Simulation summary

## BaPbI (R-3m), +1% uniaxial strain along [11-20]
r2SCAN+rVV10 results
volume: 44 Å³/atom

## NbMoV2C2 (P4mm)
DFT (r2SCAN) results
volume: 12 Å³/atom

## La4Sc4SeS (C2/m)
HISS+SOC results
volume: 29 Å³/atom

## CsMgBeCl5 (P1)
optPBE-vdW results
remark: doubtful: it relaxed to a cell whose proportions differ from the given one's by over 8%
volume: 28 Å³/atom

## Sc2PdZn (P4/mmm)
hybrid DFT (HSE06) results
volume: 18 Å³/atom

## ScZr3N4 (Cmmm)
OFR2 results
volume: 12 Å³/atom

## Cu2GeS2Te (Cm)
SG4 results
volume: 20 Å³/atom

## K2ScRuO6 (Fm-3m)
DFT (r2SCAN) results
volume: 13 Å³/atom

## InGaBP3 (P3m1)
hybrid DFT (HSE06) results
volume: 19 Å³/atom

## V6Al2C (Immm)
hybrid DFT (HSE06) results
volume: 13 Å³/atom

## Sc2InAl2N5 (R3m)
r2SCAN+D3(BJ) results
volume: 10 Å³/atom

## CsAu2F3 (Immm)
r2SCAN+SOC results
volume: 21 Å³/atom